Computed values

wurtzite GaN containing 8.33 at.% chromium relative to total cations, stress-free, one quasi-random Ga44Cr4N48 cell | r2SCAN+rVV10 | mean Bader charge of Ga 1.66 e | mean Bader charge of Cr 1.59 e | mean Bader charge of N -1.66 e